TiMgNd2O6 [P2_1/c, #14] by HSE06 -> ε∞ 4.38, real part of the refractive index 2.09, birefringence Δn 0.040, sub-bandgap reflectance 0.125, clamped-ion polarisability 15.1 Å³ per formula unit